First-principles data

With r2SCAN+rVV10, we obtain for K (Im-3m, No. 229) a formation energy of 0.00 eV/atom.

With DFT-r2SCAN, we obtain for Al7CuZr4 (P2/m, No. 10) a formation energy of -0.60 eV/atom.

Calculations on SnMgF6 (P-31c, No. 163) with r2SCAN+rVV10 yield a formation energy of -3.21 eV/atom.

Calculations on A15 AuZr3 (Pm-3n, No. 223) with DFT-r2SCAN yield a formation energy of -0.38 eV/atom.

Calculations on GaFe6Sb3 (R3m, No. 160) with DFT-r2SCAN yield a formation energy of 0.06 eV/atom.

With DFT-r2SCAN, we obtain for W4Ga2Mg3O18 (P321, No. 150) (spin polarization neglected) a formation energy of -2.40 eV/atom.

In experiments on Hg2Rh (P4/mmm), the formation enthalpy is -13.6 kcal/mol (vapour pressure). Calculations on Hg2Rh (P4/mmm, No. 123) with rev-vdW-DF2 yield a formation energy of 0.02 eV/atom.

Calculations on NiSrO2 (Cmcm, No. 63) with DFT-r2SCAN yield a formation energy of -2.04 eV/atom.